First-principles data

Stillinger-Weber (force field) run on zinc(II) selenide, -2.4% [001] uniaxial strain finished: energy relative to the unstrained cell = 2.492 meV/atom, uniaxial stress, positive in tension = -1.446 GPa
PBE+D4 run on GaAl3N4 [P-4m2], +3% [001] uniaxial strain finished: energy relative to the unstrained cell = 5.330 meV/atom, uniaxial stress, positive in tension = 5.645 GPa
SevenNet-l3i5+D3(BJ) (machine-learned potential) run on 2H-tin(IV) sulfide, -1.5% [1-100] uniaxial strain finished: energy relative to the unstrained cell = 1.592 meV/atom, uniaxial stress, positive in tension = -1.513 GPa
PBE+D3(BJ) run on c-boron phosphide, +0.75% [111] uniaxial strain finished: energy relative to the unstrained cell = 0.805 meV/atom, uniaxial stress, positive in tension = 3.116 GPa
PBEsol run on BaHgO2 [R-3m], under biaxial strain of -1.5% in the (0001) plane, other dimensions fixed finished: energy relative to the unstrained cell = 3.500 meV/atom, mean in-plane stress, positive in tension = -1.518 GPa
PBE run on indium(III) phosphide, +2.4% [110] uniaxial strain finished: energy relative to the unstrained cell = 3.784 meV/atom, uniaxial stress, positive in tension = 1.919 GPa
PBEsol run on antifluorite sodium selenide [Fm-3m], +3% [001] uniaxial strain finished: energy relative to the unstrained cell = 2.673 meV/atom, uniaxial stress, positive in tension = 1.165 GPa
revPBE run on hcp elemental silver, +3% [1-100] uniaxial strain (remark: doubtful) finished: energy relative to the unstrained cell = 4.751 meV/atom
PET-MAD-S 1.6 (machine-learned potential) run on Nb3Sb [Pm-3n], -2.4% uniaxial strain along [001] finished: energy relative to the unstrained cell = 8.689 meV/atom, uniaxial stress, positive in tension = -6.451 GPa
optB88-vdW run on otavite (CdCO3) [R-3c], -0.75% uniaxial strain along [0001] finished: energy relative to the unstrained cell = 0.122 meV/atom, uniaxial stress, positive in tension = -0.449 GPa
PBEsol run on GaAlN2 [P4/mmm], under biaxial strain of +2.4% in the (001) plane, other dimensions fixed finished: energy relative to the unstrained cell = 16.58 meV/atom, mean in-plane stress, positive in tension = 11.82 GPa
r2SCAN run on GaBAs2 [R3m], (0001) biaxial strain, ε = -2.25% finished: energy relative to the unstrained cell = 12.84 meV/atom, mean in-plane stress, positive in tension = -5.242 GPa